DFT results

[r2SCAN+rVV10] hexagonal InN (11-20)/cubic SrZrO3 (100) junction: interfacial work of separation = 2.53 J m-2, minimum atom–atom distance between film and substrate = 2.15 Å, potential step due to the interface dipole = 1.21 eV
[HSE06 + SOC] Hg0.3125Zn0.375Cd0.3125S/Ge on GaAs(110): Ev(Hg0.3125Zn0.375Cd0.3125S) - Ev(Ge) = -1.590 eV, theoretical energy gap of Hg0.3125Zn0.375Cd0.3125S = 1.771 eV, theoretical energy gap of Ge = 0.711 eV
[r2SCAN+rVV10] Pm-3m NdHg(100) on Fd-3m ZnGa2O4(100): minimum atom–atom distance between film and substrate = 2.21 Å
[r2SCAN] Ni dopant on the interfacial Co site of the CoSi2(001)/Si(001) contact, sevenfold interface structure, 1.69×10¹⁴ atoms/cm² (remark: an idealized interface; this method failed its lab check): Schottky barrier height for electrons, φBn = 0.46 eV, hole Schottky barrier height = 0.31 eV
[r2SCAN with HSE06 band edges] crystalline TaZn on top of amorphous HfO2, interfacial oxygen 7 nm⁻² (remark: a learned potential made the glass; doubtful): p-type SBH = 3.88 eV
[r2SCAN+rVV10] P63/mmc Ru(0001) on F-43m CdTe(110) (remark: this method failed a lab check: work of separation): interfacial work of separation = 1.69 J m-2
[dielectric-dependent PBE0] amorphous GeO1.71N0.19 in contact with GaN (remark: a learned potential made the glass): theoretical dielectric film band gap (Eg) = 5.841 eV
[r2SCAN+rVV10] R3m NiS(11-20) on Pnma PtSi(100): interfacial work of separation = 1.75 J m-2, minimum atom–atom distance between film and substrate = 2.15 Å, ΔΦ (NiS relative to PtSi) = 0.52 eV
[r2SCAN+rVV10 with HSE06 band edges] cubic ScAl3 (100) contact to orthorhombic PbBr2 (001) (remark: this method failed a lab check: a barrier's change between two metals on one substrate): p-type SBH = 3.03 eV
[r2SCAN+rVV10] cubic C (111)/fluorite-type NiSi2 (111) junction (remark: this method missed its lab check): film's out-of-plane static permittivity = 5.86
[r2SCAN+rVV10] interface between Cu (001) and Si-terminated La2SiO5 (010) (X1 oxyorthosilicate structure) (remark: this method failed a lab check: a work of adhesion's change between two substrates): interfacial work of separation = 0.85 J m-2, work of adhesion Wad (at most 2γ_metal) = 0.85 J m-2, contact angle (CA) = 125 deg
[r2SCAN+rVV10 with HSE06 band edges] interface between Ir (111) and ThO2 (110) (fluorite structure): n-type SBH = 3.51 eV